Simulation summary

- PbBrCl in Pnma: r2SCAN+rVV10 atomic volume 27.1 Å³/atom
- AcRuSi in P4/nmm, (0 0 1) surface plane: r²SCAN surface energy σ 0.37 J m⁻²
- Sr6Sb2O11 in P1: r²SCAN theoretical min. direct gap 3.31 eV
- TbScNi2Sb2 in P-4m2: r²SCAN ρ$_{calc}$ 7.82 g cm⁻³, energy relative to competing phases 20 meV atom⁻¹